crystal, space group, functional, electron effective mass [m_e]
GeSiO4, "F-43m, cubic", DFT-LDA, 0.53
ZrGeO4, "Cmmm, orthorhombic", GGA-PBE, 0.36